DFT results

compound & symmetry & case & observed & method & remark & result \\
\hline
2H-MoTe2 & P6_3/mmc, hexagonal & two-dimensional structure, N = 3 layers & - & vdW-DF-cx & - & reciprocal of the direction-averaged inverse hole effective mass 1.651 m_0 \\
In2GaP3 & Imm2, orthorhombic & Ga_P[0] (next to 2 Ga and 2 In), 30-atom supercell, referenced to the pure elements & - & DFT-PBEsol & - & ΔE_f 2.18 eV \\
ZrTiC2 & R-3m, rhombohedral & Ti_Zr[0], cell size N_atoms = 28 & - & DFT-PBEsol & - & D(E) averaged from about 0.4 eV below to about 0.4 eV above E_F 0.169 states/eV per atom \\
(111)-oriented cuprite Cu2O surface & - & 7.3-Å-thick slab & - & PBEsol+U & doubtful: it includes the strain energy of another functional's geometry & specific surface energy 0.98 J/m^2 \\
hexagonal WSi2 & P6_422, hexagonal & - & WSi2 (I4/mmm): formation enthalpy = -22.2 kcal/mol (298 K, listed as formation energy) & DFT (LDA) & doubtful: it includes the strain energy of another functional's geometry & ΔH_f -0.35 eV atom⁻¹ \\
(110)-oriented GeSiO4 surface & C222_1, orthorhombic & 10.0-Å-thick slab & - & DFT-PBEsol & - & electron affinity (EA) 4.48 eV \\
ScInAl2O6 & R3, rhombohedral & - & - & PBE0 & doubtful: it includes the strain energy of another functional's geometry & energy relative to the composition-weighted average of InAlO3 and ScAlO3 in their R3c forms 3.408 meV/atom \\
GeBi2S2Te2 & - & two-dimensional structure & - & DFT-PBE & doubtful & electron affinity (EA) 5.08 eV \\
(110)-oriented β-NiAl surface & - & 10.1-Å-thick slab & - & EAM (force field) & - & specific surface energy 1.89 J/m^2 \\
Ti2CN & R-3m & (11-20) surface, 4.5 Å film & - & DFT-r2SCAN & - & D(E) averaged from about 0.2 eV below to about 0.2 eV above E_F 0.372 states/eV per atom \\
CuPt-ordered InGaAs2 & R3m & neutral As-on-In antisite, 28-atom cell, from the pure elements & - & r2SCAN+D3(BJ)-ATM & - & ΔE_f 1.97 eV \\
(100)-oriented WMoSi4 surface & C2/m, monoclinic & 7.8-Å-thick slab & - & DFT-PBEsol & - & specific surface energy 2.66 J/m^2 \\
Ta3Se4S2 & - & two-dimensional structure & - & PW91 & - & D(E) averaged from about 0.4 eV below to about 0.4 eV above E_F 0.456 states/eV per atom \\
Bi3SbTe6 & Pm, monoclinic & two-dimensional structure, 1-layer & - & rev-vdW-DF2 & - & theoretical direct gap E_g,dir 1.132 eV \\
Cd7S5Te2 & Cm, monoclinic & Sb_Te (site 2 of 2), 1 in every 6 substituted & - & DFT (LDA) & - & cell length a 7.224 angstrom; b-axis lattice constant 4.171 angstrom; unit cell dimension c 24.41 angstrom; average bond length at the dopant site (4 nearest neighbors) 2.685 angstrom; volumetric strain based on volume per atom -0.296 % \\
(11-20)-oriented Al4C2Si surface & R-3m, rhombohedral & 7.1-Å-thick slab & - & vdW-DF-cx & - & electron affinity (EA) 3.79 eV \\